Calculated properties

Calculations on HfVNiSi2 [I-4m2] with RPBE yield a density of states N(E) averaged over approximately EF ± 0.2 eV of 0.925 states/eV per atom.